DFT results

Co1 Pt5 (Amm2) by DFT (r2SCAN) → largest sphere-integrated spin magnetisation 2.31 Bohr magnetons
MnSn3 (P-1) by DFT (r2SCAN) → largest sphere-integrated spin magnetisation 3.76 Bohr magnetons
La2Co2Zn2C (C2/m) by DFT (r2SCAN) → largest sphere-integrated spin magnetisation 0.88 Bohr magnetons
GeVO4 (I41md) by r²SCAN+U → largest sphere-integrated spin magnetisation 0.82 Bohr magnetons, altermagnetic stabilisation energy, min E<sub>other</sub> − min E<sub>AM</sub> -3.3 meV per magnetic atom
Mn1 O8 Sb1 Sn2 (Cmmm) by r²SCAN+U → largest sphere-integrated spin magnetisation 3.37 Bohr magnetons
Fe2GeP (P21/c) by DFT (r2SCAN) → largest sphere-integrated spin magnetisation 2.08 Bohr magnetons, altermagnetic stabilisation energy, min E<sub>other</sub> − min E<sub>AM</sub> -85 meV per magnetic atom
B2 C1 Co2 Gd1 (I4/mmm) by DFT (r2SCAN) → largest sphere-integrated spin magnetisation 6.91 Bohr magnetons
Mn2 O13 P4 (C222<sub>1</sub>) by r²SCAN+U → largest sphere-integrated spin magnetisation 3.31 Bohr magnetons, altermagnetic stabilisation energy, min E<sub>other</sub> − min E<sub>AM</sub> -0.8 meV per magnetic atom
CuH4P2O6 (P21/c) by DFT (r2SCAN) → largest sphere-integrated spin magnetisation 0.73 Bohr magnetons, altermagnetic stabilisation energy, min E<sub>other</sub> − min E<sub>AM</sub> -3.1 meV per magnetic atom
Bi2 I1 O4 Yb1 (P4/mmm) by DFT (r2SCAN) → largest sphere-integrated spin magnetisation 0.90 Bohr magnetons
CdCo(AsO4)(OH) (Pnma) by r²SCAN+U → largest sphere-integrated spin magnetisation 2.58 Bohr magnetons, avg. spin splitting (VBM − 1 eV to VBM) 0.011 eV, splitting between spin-up and spin-down bands averaged over the bottom 1 eV of empty states 0.005 eV, altermagnetic stabilisation energy, min E<sub>other</sub> − min E<sub>AM</sub> 0.9 meV per magnetic atom
Co3 La2 Ru1 (Cm) by DFT (r2SCAN) → largest sphere-integrated spin magnetisation 1.70 Bohr magnetons
Ba2 Co5 P4 (C2/m) by DFT (r2SCAN) → largest sphere-integrated spin magnetisation 0.81 Bohr magnetons
Ba3 Cr2 Nb1 O9 (P-3m1) by r²SCAN+U → largest sphere-integrated spin magnetisation 2.10 Bohr magnetons
Co3 Ge2 La1 (P6<sub>3</sub>/mmc) by DFT (r2SCAN) → largest sphere-integrated spin magnetisation 2.09 Bohr magnetons, avg. spin splitting (VBM − 1 eV to VBM) 0.039 eV, splitting between spin-up and spin-down bands averaged over the bottom 1 eV of empty states 0.021 eV, maximal spin polarization P of the charge current 0.0 %, altermagnetic stabilisation energy, min E<sub>other</sub> − min E<sub>AM</sub> -0.8 meV per magnetic atom
NiRhPdAl (F-43m) by DFT (r2SCAN) → largest sphere-integrated spin magnetisation 0.88 Bohr magnetons
Sc5TiIn6 (Immm) by DFT (r2SCAN) → largest sphere-integrated spin magnetisation 1.41 Bohr magnetons
Br6 Li1 U1 (C2) by r²SCAN+rVV10 → largest sphere-integrated spin magnetisation 1.20 Bohr magnetons
WMn2B (Cmcm) by DFT (r2SCAN) → largest sphere-integrated spin magnetisation 1.86 Bohr magnetons, altermagnetic stabilisation energy, min E<sub>other</sub> − min E<sub>AM</sub> -80 meV per magnetic atom
Fe1 Rh1 Se4 (P2<sub>1</sub>/c) by DFT (r2SCAN) → largest sphere-integrated spin magnetisation 2.96 Bohr magnetons, avg. spin splitting (VBM − 1 eV to VBM) 0.086 eV, splitting between spin-up and spin-down bands averaged over the bottom 1 eV of empty states 0.073 eV, maximal spin polarization P of the charge current 8 %, altermagnetic stabilisation energy, min E<sub>other</sub> − min E<sub>AM</sub> 14 meV per magnetic atom
Cl2 Cs2 Mn1 O6 V2 (Cmm2) by r²SCAN+U → largest sphere-integrated spin magnetisation 4.07 Bohr magnetons
Au1 F6 Mn1 (C2/c) by r²SCAN+U → largest sphere-integrated spin magnetisation 2.58 Bohr magnetons, altermagnetic stabilisation energy, min E<sub>other</sub> − min E<sub>AM</sub> -1.8 meV per magnetic atom
Mn2 S4 Sr1 (Fdd2) by DFT (r2SCAN) → largest sphere-integrated spin magnetisation 3.57 Bohr magnetons, avg. spin splitting (VBM − 1 eV to VBM) 0.037 eV, splitting between spin-up and spin-down bands averaged over the bottom 1 eV of empty states 0.027 eV, altermagnetic stabilisation energy, min E<sub>other</sub> − min E<sub>AM</sub> 6.6 meV per magnetic atom
Cu1 Pt9 Rh2 (P4/mmm) by DFT (r2SCAN) → largest sphere-integrated spin magnetisation 0.61 Bohr magnetons